Task: estimate the optB88-vdW//rev-vdW-DF2 result for SiHOCH(CH$_2$N(CH$_3$)$_2$)(CH$_3$)* → dmap* + SiH* on Ni(111) (dmap: 1-dimethylamino-2-propoxide) (remark: the same calculation in rev-vdW-DF2 missed its lab check).
Answer: forward barrier E$_a$,fwd, referenced to the adsorbed reactant 0.91 eV